First-principles data

Compound, Space group, Case, Functional, Result
YCu2ScTe4, P2/m, -, HSE06+SOC, undoped conductivity σ divided by scattering time τ at 300 K 6.6e-05 ×10¹⁸ per Ω m s; undoped conductivity σ divided by scattering time τ at 600 K 0.022 ×10¹⁸ per Ω m s; undoped conductivity σ divided by scattering time τ at 900 K 0.21 ×10¹⁸ per Ω m s
KAl(BH4)4, Fddd, electrons in the conduction band, r²SCAN+SOC, S at carrier concentration 1e+18 cm⁻³ and T = 900 K -756 μV K⁻¹; S at carrier concentration 1e+19 cm⁻³ and T = 900 K -558 μV K⁻¹; S at carrier concentration 1e+20 cm⁻³ and T = 900 K -360 μV K⁻¹; S at carrier concentration 1e+21 cm⁻³ and T = 900 K -166 μV K⁻¹